Q: What does GGA-PBEsol give for Ni substituting for Ag (Ni$_{\mathrm{Ag}}$) (next to 1 Br and 3 Cl) in ordered AgCl$_{0.5}$Br$_{0.5}$ (P3m1) (1 of 18 replaced) (remark: doubtful: the moment doesn't fit the electron count, so bands are partly filled on this k-mesh)?
A: The total spin magnetic moment of the cell is 1.178 μB and the highest spin magnetic moment among all atomic sites is 0.992 μB.

Task: estimate the GGA-PBEsol result for La substituting for Ba (La$_{\mathrm{Ba}}$) (site 3 of 3) in Ba$_{4}$Ta$_{2}$O$_{9}$ (P6$_{3}$/m) (1 of 8 replaced) (remark: doubtful).
Answer: total spin magnetic moment of the cell 0.247 μB and highest spin magnetic moment among all atomic sites 0.021 μB

Task: estimate the HSE result for S substituting for Te (S$_{\mathrm{Te}}$) in MnTe (Cmcm) (1 of 16 replaced).
Answer: total spin magnetic moment of the cell 0.000 μB and highest spin magnetic moment among all atomic sites 4.331 μB

Task: estimate the LDA result for Cl substituting for O (site 3 of 3) in Ca3WO6 (P21/c) (8.33% Cl).
Answer: total spin magnetic moment of the cell 0.949 μB and highest spin magnetic moment among all atomic sites 0.509 μB

Q: What does PBE+D3(BJ) give for a neutral Na interstitial (Na$_{\mathrm{i}}$) in ferroelectric NaNO$_{2}$ (32 atoms/cell)?
A: The total spin magnetic moment of the cell is 0.930 μB and the highest spin magnetic moment among all atomic sites is 0.161 μB.

Q: What does HSE give for Zn substituting for Al (Zn$_{\mathrm{Al}}$) (site 2 of 2) in defect chalcopyrite CdAl$_{2}$Te$_{4}$ (I$\bar{4}$) (1 of 10 replaced) (remark: doubtful)?
A: The total spin magnetic moment of the cell is 1 μB.

Q: What does r²SCAN give for Cu substituting for Cd (Cu$_{\mathrm{Cd}}$) in ordered Cd$_{0.5}$Mg$_{0.5}$S (P3m1) (1 of 9 replaced)?
A: The total spin magnetic moment of the cell is 1 μB and the highest spin magnetic moment among all atomic sites is 0.417 μB.

Q: What does GGA-PBE give for C substituting for N (site 1 of 4) in GaAl3N4 (Pm) (1 in 16)?
A: The total spin magnetic moment of the cell is 0.999 μB and the highest spin magnetic moment among all atomic sites is 0.282 μB.